Computed values

When the (112̄0) AlP₃ surface (R3̄m) (slab thickness = 10.6 Å) is calculated with PBEsol, the ionization potential is 5.03 eV.

We ran PET-OMat-S+D3(BJ) (machine-learned potential) on Ca₂Bi₂TeSe₃Br₂ (Cm) and found that its bulk modulus is 28 GPa.